At the ωB97X-D3(BJ) level, gaseous PH2(hmds)⁺ (doublet, cation of: (bis(trimethylsilyl)amino)phosphine) shows a ZPE correction of 6.809 eV. At the HSE06 on r2SCAN geometries level, an O atom (bonded to 3 In; to 4 In without the defect; 2.68 Å from the defect) at an O vacancy holding one H (charge -1; as H on metal; the missing O was bonded to 2 In and 2 Zn; nearest metals Zn at 1.7 Å, In at 2.2 Å, Zn at 2.3 Å, In at 2.6 Å and Zn at 3.7 Å) in amorphous mixed oxide of indium, gallium and zinc in the atomic proportions 3:1:1 (remark: such values missed their lab check; a learned potential made the glass; it may ionize in a larger cell; metals trap two of the electrons, and in HSE06 such forms are almost never as stable as charge +1) shows an electric quadrupole coupling constant C_Q of the O-17 nucleus of 6.21 MHz. According to LAK ΔSCF on r2SCAN geometries, a Ga atom (neighbours O at 1.88, 1.90, 1.95 and 2.18 Å; H at 1.68 Å; nearest metal In at 3.14 Å; 1.68 Å from the defect) at interstitial H (charge -1; as H on metal; nearest metals Ga at 1.7 Å, In at 1.9 Å, Ga at 3.0 Å, In at 3.2 Å and In at 3.4 Å) in non-crystalline In-Ga oxide of metal composition In:Ga = 2:1 (remark: not checked against measurements; a learned potential made the glass; the structure isn't a minimum in HSE06; usually not the lowest form at this charge; without the cell's charged background, about 0.2 eV higher per unit of positive charge) has a Ga 2p XPS binding energy shift vs. the mean over Ga atoms in the defect-free film of -0.21 eV. According to optB88-vdW//rev-vdW-DF2, *Mo(NH2)Cl5 + *H → *Mo(NH2)Cl4 + *HCl over Mo/N-terminated β-phase Mo2N(001) (remark: the same calculation in rev-vdW-DF2 missed its lab check; a much lower path may exist; only an estimate, as no saddle converged) has a reaction barrier referenced to the separately adsorbed reactants of 1.25 eV. At the rev-vdW-DF2 level, the band of the Si-O stretch of OH bonded to Si (the higher in wavenumber of 2 such; one mode per cell) at the reacting site after the step Zn-O-H* + Hf(NMe2)4 → Zn-O-Hf(NMe2)3* + HNMe2 (earlier: ZnMe2 binds at O-H and loses Me as CH4, then H2O replaces the grafted group's Me with OH, releasing CH4) on (101)-oriented alpha-cristobalite SiO2 with 4.9 Q3 Si-OH surface sites per nm² (A_cell = 1.6 nm²) (remark: not checked against measurements; the product may have lower forms) shows an integrated IR absorption intensity per cell, polarised along the surface normal of 88 km/mol. According to PBE0-D3(BJ)/SMD//B3LYP-D4, Si–N bond cleavage in SiF3-NHSi(OH)3 (silicon nitride cluster model) via acid hydrolysis with aqueous H3O⁺ (extra explicit waters: 3, etchant: 1 M, mechanism: associative) (remark: this method missed its lab check) has a relative Gibbs energy of the pre-reactive complex (25 °C, separated reactants as zero) of 27.5 kJ mol⁻¹, an activation free energy from the separated reactants to the first transition state (Si–O bond formation) at 25 °C of 53.5 kJ mol⁻¹, a free-energy difference at 25 °C (first intermediate, an adduct, minus separated reactants) of 42.0 kJ mol⁻¹, a relative Gibbs energy of TS2 (hydrogen transfer, 25 °C, separated reactants as zero) of 52.1 kJ mol⁻¹, a Gibbs free energy of the second intermediate (adduct) relative to the separated reactants at 25 °C of 52.9 kJ mol⁻¹ and a relative Gibbs energy of the third transition state (hydrogen transfer, 25 °C, separated reactants = 0) of 49.7 kJ mol⁻¹. According to r2SCAN+rVV10//rev-vdW-DF2, bond cleavage in CHNH2* yielding NH2* and CH* on the Sc/Si-terminated (010) facet of ScSi (axes chosen so that c < a < b) (remark: not checked against measurements) has a ΔE_rxn (species adsorbed separately) of -1.61 eV. At the r2SCAN+rVV10 level, gallium- and lutetium-codoped wurtzite AlN, with 8.33% and 8.33% of cation sites occupied, respectively (no applied stress, one SQS realization with cell contents Al40Ga4Lu4N48) shows a mean wurtzite internal parameter u of 0.3826. According to ωB97M-V/C-PCM//B3LYP-D4, Si nitride Si-N bond cleavage by OH⁻ (SiF3-NHSiF3 cluster, aqueous phase) (3 extra explicit H2O, [etchant] = 1 M, associative alternative to the lowest pathway found) (remark: this method missed its lab check; ωB97M-V's Si-N barriers are far below those from measured etch rates) has a maximum Gibbs energy rise from the reactants or any minimum to a later transition state at 25 °C of 84.6 kJ mol⁻¹. At the PBEsol ΔSCF on r2SCAN+rVV10 geometries level, a C atom (in CF; bonded to F, and to 4 W of the surface) of reacted CF2 (split into CF (on W) and F (on W)) on bare W(110) slab (surface coverage 0.88 nm⁻²) (remark: not checked against measurements; other products may be lower) shows a shift in C 1s core ionisation energy (binding energy plus adsorbate-free surface work function) relative to carbon attached to 2 F in CF2 gas of -8.38 eV. At the HSE level, the hydrogen-zinc pair (H_i–Zn_Al) in alpha-Al2O3 [No. 167] (charge +2, spin 1, about C1 symmetry, nucleus: O with 3 Al at 1.91 to 2.00 Å, with the most spin) shows a net p-electron spin within the atom's projector augmented-wave sphere of 0.657 electrons. According to rev-vdW-DF2, a single S adatom on uncoated TaC(100) (remark: the same calculation in r2SCAN+rVV10 missed its lab check on barriers) has a hopping barrier along the easiest diffusion direction of 0.394 eV. At the r2SCAN on HSE06 geometries level, the vacancy-sulfur pair (V_O–S_O) in monoclinic HfO2 [No. 14] (charge -1, spin 1/2, on the O site with 3 Hf at a mean 2.08 Å and the O site with 3 Hf at a mean 2.08 Å, about C1 symmetry, nucleus: O with 4 Hf at 2.14 to 2.26 Å, 2.14 Å from the atom with the most spin) (remark: this charge is never the stable one; the sign means little, as η is near 1) shows a ¹⁷O quadrupole coupling constant of 0.23 MHz. According to r2SCAN+rVV10, a surface Zn atom (bonded to H and 3 O; 1.0 Å below the adsorbate-free surface's top heavy atom) beside reacted SiHMe3 (split into C3H9Si (on O) and H (on Zn)) on hydroxylated wurtzite ZnO(0001), with 5.6 bridging OH per nm² (coverage 0.92 per nm²) (remark: the slab has an unscreened polarization field; other products may be lower) has a Zn–H bond length of 1.56 Å, a min. Zn-O bond distance of 2.01 Å and a longest Zn-O bond distance of 2.07 Å. According to binary-encounter-Bethe (BEB) theory on G0W0 levels//ωB97X-D3(BJ), gaseous CuCp(PMe3) (name: (cyclopentadienyl)(trimethylphosphine)copper) (remark: not checked against measurements) has a total ionization cross section at an incident electron energy of 8 eV of 0.336 Å², a total ionization cross section at an incident electron energy of 10 eV of 1.24 Å², a total ionization cross section at an incident electron energy of 12 eV of 2.33 Å², a total ionization cross section at an incident electron energy of 15 eV of 5.16 Å², a total ionization cross section at an incident electron energy of 20 eV of 11.2 Å² and a total ionization cross section at an incident electron energy of 30 eV of 20.1 Å². At the r2SCAN+rVV10//rev-vdW-DF2 level, Si2H6 decomposition (Si2H6* → 2 SiH3*) on Si-terminated NbSi2(10-12) predosed with 7.8 CH3O per nm² (lateral cell area: 1.53 nm²) (remark: the same calculation in rev-vdW-DF2 missed its lab check on clean surfaces' barriers; the surface itself rearranges; an adsorbed state may be short-lived; it may split as it lands; the barrier may be too low, as DFT didn't follow the whole path) shows an activation energy from the adsorbed reactant of 3.01 eV.